{"formula": "intermetallic CuAl", "sg": "#12", "case": "silicon-for-aluminum substitution (SiAl), Al site, Wyckoff position 4i, nearest neighbor Cu at 2.43 Å, β = 125°", "xc": "r²SCAN", "remark": "not checked against measurements", "formation energy relative to the most stable Si site in the extreme Cu-rich limit, where a native defect has zero formation energy [eV]": 0.11, "formation energy relative to the most stable Si site in the extreme Al-rich limit, where a native defect has zero formation energy [eV]": 0.29, "formation energy relative to the most stable Si site, at the midpoint of the chemical potential range [eV]": 0.11}
{"formula": "intermetallic NiAl", "sg": "#221", "case": "silicon-for-aluminum substitution (SiAl)", "xc": "RPBE", "remark": "not checked against measurements", "formation energy relative to the most stable Si site in the extreme Ni-rich limit, where a native defect has zero formation energy [eV]": 0.00, "formation energy relative to the most stable Si site in the extreme Al-rich limit, where a native defect has zero formation energy [eV]": 0.00, "formation energy relative to the most stable Si site, at the midpoint of the chemical potential range [eV]": 0.00}
{"formula": "intermetallic RhAl", "sg": "#221", "case": "silicon-for-rhodium substitution (SiRh)", "xc": "RPBE", "remark": "not checked against measurements", "formation energy relative to the most stable Si site in the extreme Rh-rich limit, where a native defect has zero formation energy [eV]": 3.93, "formation energy relative to the most stable Si site in the extreme Al-rich limit, where a native defect has zero formation energy [eV]": 0.90, "formation energy relative to the most stable Si site, at the midpoint of the chemical potential range [eV]": 2.41}
{"formula": "intermetallic Al3Sc", "sg": "#221", "case": "silicon-for-scandium substitution (SiSc)", "xc": "GGA-PBEsol", "remark": "not checked against measurements", "formation energy relative to the most stable Si site in the extreme Al-rich limit, where a native defect has zero formation energy [eV]": 0.30, "formation energy relative to the most stable Si site in the extreme Sc-rich limit, where a native defect has zero formation energy [eV]": 3.68, "formation energy relative to the most stable Si site, at the midpoint of the chemical potential range [eV]": 1.99}